DFT results

Compound; Case; Method; Remark; Result
monoclinic HfO2(010) between Mo(110) electrodes; mean line of the regular O atoms 3 to 5.5 Å from the metal in the monoclinic HfO2(010) in a stack; r2SCAN ΔSCF; "one small model of the interface; the oxide's binding energies are probably too high"; O 1s BE (vs. EF, calibrated to one measured line) 531.12 eV
amorphous Al2O3 surface with OH at an areal density of 7.2 nm⁻²; "surface O atom (bonded to H and 2 Al; donating an H bond to O; 2.5 Å below the adsorbate-free surface's top heavy atom) beside intact adsorbed BCl3, coverage 0.90 × 10¹⁴ cm⁻²"; PBEsol ΔSCF on r2SCAN+rVV10 geometries; "its lab check passed, but had no case like this; one small patch, and a learned potential made the glass; the surface is metastable, as it has a lower form; a bond of the surface opens"; "O 1s XPS peak position on a binding-energy scale zeroed at the adsorbate-free surface's vacuum level and calibrated with one measured line 537.99 eV; O 1s BE shift from the substrate signal 1.95 eV"